DFT results

We ran transition-state theory on optB88-vdW//r2SCAN+rVV10 on the reaction [C6H5O]* + MoCl5 → Cl* + [C6H5O]MoCl4 at a full inhibitor layer of phenol (bound by phenol → C6H5O* + ½ H2; 5.6 per nm²), less one molecule per cell, on clean (100)-oriented TiN surface (1.78 nm² cell, gas at 10 Pa) (remark: not checked against measurements; each molecule is taken to wait as the bound ion; from a constrained structure, not a true saddle; its electronic state is in doubt; the adsorbed precursor is ionized, so this holds only at about one per cell; the top may be a constrained point on the way into the layer; with estimated vibrations) and found that its log10 of the net rate per site in s⁻¹ at 250 °C, ignoring competing reactions is -8.6, its log10 of the net rate per site in s⁻¹ at 400 °C, ignoring competing reactions is -4.2 and its log10 of the net rate per site in s⁻¹ at 550 °C, ignoring competing reactions is -3.1.
We ran transition-state theory on rev-vdW-DF2//r2SCAN+rVV10 on the reaction Ru(tmm)(CO)3 → Ru(tmm)(CO)2* + CO* (Ru(tmm)(CO)3 = tricarbonyl(trimethylenemethane)ruthenium) at a full inhibitor layer of hexafluoroacetylacetone (enol) (bound by Hhfac → C5HO2F6* + ½ H2; 2.7 per nm²) on bare (111) face of copper (1.48 nm² cell, gas at 10 Pa) (remark: not checked against measurements; a higher saddle may lie on the way; a product has no bond to the surface, and might desorb; from a constrained structure, not a true saddle; the inhibitors move aside, over an unknown barrier; the product can fall back, so it assumes a further step that takes 1 s; with estimated vibrations) and found that its log10 of the net rate per site in s⁻¹ at 150 °C, ignoring competing reactions is -26.5.
When the reaction O-H* + MoF6 → O-MoF5* + HF (with that O pulled off the surface) on hydroxyl-covered (-111) face of monoclinic-phase HfO2 with 2.3 singly coordinated and 2.3 bridging OH species per nm² (1.31 nm² cell, gas at 10 Pa) is calculated with transition-state theory on rev-vdW-DF2//r2SCAN+rVV10 (remark: this method missed its lab check on sticking probabilities; a lower path may exist; includes a rearrangement of the surface; the adsorbed and transition states count from slightly different forms of the surface; the adsorbed molecule has a nearly broken bond; with estimated vibrations), the log10 of the net rate per site in s⁻¹ at 150 °C, ignoring competing reactions is 4.2, the log10 of the net rate per site in s⁻¹ at 250 °C, ignoring competing reactions is 4.2, the log10 of the net rate per site in s⁻¹ at 350 °C, ignoring competing reactions is 4.2 and the log10 of the net rate per site in s⁻¹ at 450 °C, ignoring competing reactions is 4.1.
When the reaction O-H* + Mo(NMe2)4 → O-Mo(NMe2)3* + HNMe2 (Mo(NMe2)4 = tetrakis(dimethylamido)molybdenum) at a full inhibitor layer of bis(dimethylamino)dimethylsilane (bound by SiMe2(NMe2)2 + H* → SiC4H12N* + C2H7N; 2.1 per nm²), less one molecule per cell, on a-SiO2 slab with 4.1 surface OH per nm² (1.45 nm² cell, gas at 10 Pa) is calculated with transition-state theory on optB88-vdW//r2SCAN+rVV10 (remark: not checked against measurements; one patch of a glass that a learned potential made; the reference layer relaxed to a lower form; the slab has a lower form; with estimated vibrations), the log10 of the net rate per site in s⁻¹ at 150 °C, ignoring competing reactions is 2.4, the log10 of the net rate per site in s⁻¹ at 250 °C, ignoring competing reactions is 1.3 and the log10 of the net rate per site in s⁻¹ at 350 °C, ignoring competing reactions is 0.5.